Computed values

Ru2PbSrO6 (Imm2); DFT-PBE; DOS within ~0.2 eV of EF: 0.479 states/eV per atom; degree of spin polarisation around EF: -34.90 %; highest spin moment of any atom: 1.277 μB